{"compound": "trigonal HfTi₂W₃N₆", "space_group": "#156", "system": "-2% (0001) biaxial strain", "method": "DFT (r2SCAN)", "volume [Å³/atom]": 9.9}
{"compound": "B1 SiC", "method": "DFT-PBE", "density of states within about 0.2 eV of the Fermi level [states/eV per atom]": 0.164, "mean Fermi velocity [10⁵ m/s]": 5.341, "energy relative to the P3m1 structure [meV/atom]": 741.2}